Calculated properties

gas-phase dissociative electron attachment e⁻ + SbH(tBu)2 → SbH(tBu)⁻ + tBu / CCSD(T)//ωB97X-D3(BJ) (remark: not checked against measurements) / thermochemical reaction threshold ΔE(0 K) 0.81 eV
NiSi (Pnma), Ir migration by the vacancy mechanism, starting from Ir on Si's site and a vacancy of Si, whose lowest pair has Ir moved to Ni's site, axes b < a < c / RPBE on r2SCAN geometries (remark: the same calculation in r2SCAN missed its lab check) / Ea for diffusion at constant cv 0.50 eV
•Si≡Si3 defect near the HfSiO4/Si(001) interface, 0.5 Å into the Si from interface 2, the lower (001) face of Si against HfSiO4, total charge +1, reaction: Si-H → bare Si + H in a nearby bond / r2SCAN + transition-state theory with a kT/h prefactor (remark: one path at one site in one model; the same calculation in HSE06 missed its lab check) / log10(k_reverse [s⁻¹]) at 125 °C, incl. ZPE 7.4 / log10(k_reverse [s⁻¹]) at 400 °C, incl. ZPE 9.9
amorphous In-Ga-Zn oxide (In:Ga:Zn = 2:1:1), In atom (bonded to 6 O; 3.62 Å from the defect) at an O vacancy (charge 0; the missing O was bonded to 1 In and 2 Ga; nearest metals In at 1.6 Å, Ga at 1.7 Å, Ga at 2.2 Å, Zn at 3.4 Å and Zn at 3.5 Å) / HSE06 on r2SCAN geometries (remark: such values missed their lab check, which had only other elements; a learned potential made the glass) / C_Q(¹¹⁵In) -130 MHz
reaction Mo((CH3)3CN)2(N(CH3)2)2* → Mo(CH3C(CH2)(CH3)N)((CH3)3CN)(N(CH3)2)2* + H* on Si-terminated tetragonal MoSi2(112) precovered with 2.4 N(CH3)2 per nm², 1.65 nm² cell / rev-vdW-DF2 (remark: this method missed its lab check on clean surfaces' barriers; the layer rearranges into a higher form than its reference, and a lower one may exist; the clean surface was searched harder than the layer; it binds differently on the clean surface) / difference in gas-referenced transition-state energy between the covered and clean surfaces (covered − clean) 0.78 eV
gas-phase dissociative ionization e⁻ + Mo(CO)(PMe3) → Mo(PMe3) + CO⁺ + 2 e⁻ / CCSD(T)//ωB97X-D3(BJ) (remark: not checked against measurements; some of this molecule's thresholds have a large triples correction; a ground state's spin is unsure) / thermochemical reaction threshold ΔE(0 K) 15.61 eV
amorphous InZnO_x (In/Zn = 5/1), O atom (bonded to 3 In; to 4 In without the defect; 3.71 Å from the defect) at an O vacancy (charge +2; the missing O was bonded to 4 In; nearest metals In at 2.2 Å, In at 2.2 Å, In at 2.4 Å, In at 2.4 Å and In at 3.0 Å) / LAK on r2SCAN geometries (remark: such values missed their lab check; a learned potential made the glass; the sign means little, as η is near 1) / C_Q(¹⁷O) 2.26 MHz
dissociation of adsorbed TaI5 into TaI4* and I* on Si-terminated TaSi2(10-12) bearing 3.9 N(CH3)2 per nm², 1.53 nm² cell / RPBE//rev-vdW-DF2 (remark: an adsorbed state may be short-lived; it may split as it lands; the surface itself rearranges) / energy barrier for the surface reaction from the adsorbed initial state 1.52 eV
AlTi2C (P63/mmc), Cl interstitial, most stable site, Cl next to 2 Ti and 3 Al, Cl taken from Cl2 gas / r2SCAN+rVV10 on rescaled r2SCAN geometries (remark: not checked against measurements) / solution energy E_sol excluding zero-point energy 0.54 eV / dissolution energy with r2SCAN zero-point correction 0.57 eV
monoclinic ZrO2 (P21/c), Sr on Zr's site next to Ta on Zr's site, charge -2, spin 1/2, about C1 symmetry, nucleus: Zr with 7 O at 1.99 to 2.32 Å, 3.92 Å from the atom with the most spin / hybrid DFT (HSE06) (remark: not checked against measurements) / quadrupole interaction constant eQV_zz/h for zirconium-91 -35.3 MHz / quadrupolar asymmetry parameter ηQ 0.47
Si(100)-(2×1), with one H on each dimer atom, C atom (in C5HCuF6O2; bonded to O and 2 C; one of 2 alike) of the adsorbed product of the step Si-H* + Cu(hfac)2 → Si-Cu(hfac)* + Hhfac, coverage 0.85 per nm² / r2SCAN ΔSCF on r2SCAN+rVV10 geometries (remark: not checked against measurements; the product may have lower forms; less sure, as electrons probably drifted into a level that the hole pulls down) / C 1s binding energy shift relative to C bonded to 4 H in gas-phase CH4 0.93 eV / final-state contribution to the C 1s core-level shift relative to C bonded to 4 H in gas-phase CH4 -2.75 eV
otherwise clean AlN(11-20) surface, reaction N2H4(g) + H* → N2H3* + H2(g) (exchange with a surface group; the molecule's H atom bonds to the surface group's H atom, and the rest of the molecule stays on the surface) at a surface Al atom, 1.07 nm² cell / HSE06-D3(BJ)//r2SCAN+rVV10 (remark: not checked against measurements) / E(pre-reaction complex) − E(surface) − E(gas-phase reactant) -2.42 eV / E_rxn (non-interacting reactants to non-interacting products) -1.34 eV / ΔE (separated reactants → adsorbed products, before desorption) -1.59 eV / ΔE for desorption of the volatile product 0.25 eV
an extra La atom in silicon-rich hydrogenated amorphous silicon nitride (SiN:H) with 13% H, mean over cells' lowest sites / DFT (r2SCAN) (remark: not checked against measurements; the glass is a bond-switching model) / charge-state transition level (3+/+) referenced to the VBM 0.22 eV
gas-phase abstraction Ta((CH3)3CN)(N(CH3)2)3 + OH → Ta(CH3C(CH2)(CH3)N)(N(CH3)2)3 + H2O / r2SCAN-D4//ωB97X-D3(BJ) (remark: the same calculation in ωB97M-V missed its lab check on transition metals' reaction enthalpies) / ΔH_rxn at 298 K -70.6 kJ/mol
Ga vacancy near the interface of SiO2 on the polar faces of GaN, 3.3 Å into the GaN from interface 1, the Ga face, (0001), of GaN against SiO2 / TASK (remark: one site in one model; one charge is only metastable; a broken-symmetry spin state; the same calculation in HSE06 missed its lab check) / +1/0 CTL relative to the GaN VBM -0.09 eV
a-SiO2 (4.1 OH/nm²), surface O atom (bonded to Si, and to W of the adsorbate; 0.5 Å below the adsorbate-free surface's top heavy atom; one of 2 alike) beside the adsorbed product of the step O-H* + O-WCl5* → (O)2WCl4* + HCl (earlier: WCl6 binds at O-H and loses Cl as HCl), coverage 0.69 per nm² / PBEsol ΔSCF on r2SCAN+rVV10 geometries (remark: its lab check passed, but had no case like this; one small patch, and a learned potential made the glass; the surface is metastable, as it has a lower form; the product may have lower forms) / binding energy Eb of the oxygen 1s level with respect to the vacuum level of the surface without adsorbates (calibrated to one measured line) 537.68 eV / O 1s core-level shift with respect to the substrate line -0.49 eV